Simulation summary

## monoclinic InAgSO (P2/m)
WC results
remark: doubtful: it includes the strain energy of another functional's geometry
excess enthalpy over a mechanical mixture of R-3m AgInO2 and R-3m AgInS2: 103.3 meV/atom